DFT results

Compound  Space group  Theory  Remark  Result
MgHfIrTl  F-43m  r2SCAN  -  hole effective mass (harmonic mean over directions) 0.460 m_0
ordered Sr0.5Ba0.5O2  C2/m  vdW-DF2  -  hole effective mass (harmonic mean over directions) 3.254 m_0
ZnCd3O2S2  C2  r2SCAN  -  hole effective mass (harmonic mean over directions) 0.348 m_0; highest zone-center phonon frequency of the computed cell 469.3 cm⁻¹; ΔE_mix vs. I-42d Cd2OS and I-42d Zn2OS -0.196 meV per atom
Sr2SiO4  I4/mmm  r2SCAN  -  hole effective mass (harmonic mean over directions) 1.116 m_0
SrRuCdH6  Cm  PBEsol  doubtful: it relaxed to a cell whose proportions differ from the given one's by over 8%  hole effective mass (harmonic mean over directions) 5.438 m_0; G_VRH 26.54 GPa; polycrystalline Young's modulus (Hill) 65.61 GPa; isotropic Poisson ratio (VRH) 0.236; polycrystalline longitudinal sound velocity 3.814 km/s
Rb2Au2SeS3  Amm2  PBEsol  doubtful  hole effective mass (harmonic mean over directions) 0.890 m_0
CsCl3  R-3m  LDA  doubtful  hole effective mass (harmonic mean over directions) 2.253 m_0
Na2AlGaS4  I-4  r2SCAN+rVV10  -  hole effective mass (harmonic mean over directions) 0.728 m_0
Ga3Al2P3As2  Imm2  r2SCAN  -  hole effective mass (harmonic mean over directions) 0.259 m_0
Sc3Y2Al2N7  R-3m  r2SCAN  -  hole effective mass (harmonic mean over directions) 0.446 m_0
ScFBrI  R3m  BEEF-vdW  doubtful  hole effective mass (harmonic mean over directions) 0.668 m_0
Cs2Ag3H5  C2/m  mTASK  -  hole effective mass (harmonic mean over directions) 1.400 m_0
Sn2Sb2STe4  P-3m1  r2SCAN-L  doubtful: the gap is so narrow that the bands may be inverted  hole effective mass (harmonic mean over directions) 0.093 m_0
MgAl2Se3S  Cm  r2SCAN  doubtful  hole effective mass (harmonic mean over directions) 0.833 m_0
YNbO4  P2/c  r2SCAN+D3(BJ)  -  hole effective mass (harmonic mean over directions) 1.778 m_0; highest zone-center phonon frequency of the computed cell 808.9 cm⁻¹
Pb3CdS4  C2/m  r2SCAN  -  hole effective mass (harmonic mean over directions) 0.295 m_0
NaSrSb  F-43m  PBEsol+D3  doubtful  hole effective mass (harmonic mean over directions) 3.461 m_0
YLu3C2F4  Cm  r2SCAN+D3(BJ)  doubtful  hole effective mass (harmonic mean over directions) 0.930 m_0
KTlPbI4  Cm  AM05  doubtful  hole effective mass (harmonic mean over directions) 0.682 m_0
Mg2LaNbO6  I4/m  r2SCAN  doubtful  hole effective mass (harmonic mean over directions) 1.386 m_0
Pb4SeS2Te  Pmmm  optB88-vdW  doubtful: the gap is so narrow that the bands may be inverted  hole effective mass (harmonic mean over directions) 0.116 m_0
In3Al2P2As3  R3m  PBEsol  -  hole effective mass (harmonic mean over directions) 0.119 m_0; G_VRH 32.67 GPa; polycrystalline Young's modulus (Hill) 84.13 GPa; C11 115.5 GPa; C12 43.73 GPa
CdAg2ZrS4  I-4  r2SCAN  -  hole effective mass (harmonic mean over directions) 1.105 m_0
K5LiO2Po  P4/mmm  LMBJ  doubtful  hole effective mass (harmonic mean over directions) 3.140 m_0
Cs2SeI4  I4/mmm  PBEsol  doubtful  hole effective mass (harmonic mean over directions) 4.092 m_0
Pb2Sn2Te2SSe  Cm  HSE06  doubtful  hole effective mass (harmonic mean over directions) 0.131 m_0
MgZnCdBeSe4  I-4  PBEsol  -  hole effective mass (harmonic mean over directions) 0.423 m_0; G_VRH 24.23 GPa; polycrystalline Young's modulus (Hill) 64.03 GPa; C11 82.61 GPa; C12 49.85 GPa
KNa2P  Fm-3m  PBEsol  -  hole effective mass (harmonic mean over directions) 0.309 m_0; G_VRH 15.18 GPa; polycrystalline Young's modulus (Hill) 37.96 GPa; C11 42.01 GPa; C12 17.04 GPa
MgCdZnTe3  R3m  r2SCAN+rVV10  -  hole effective mass (harmonic mean over directions) 0.307 m_0
Na2TlInCl4  P2/m  r2SCAN  doubtful  hole effective mass (harmonic mean over directions) 1.169 m_0
BaSr3Cl4I4  I4mm  PBEsol  doubtful  hole effective mass (harmonic mean over directions) 0.614 m_0
Ba3MgO4  Cmmm  LDA (VWN)  -  hole effective mass (harmonic mean over directions) 0.835 m_0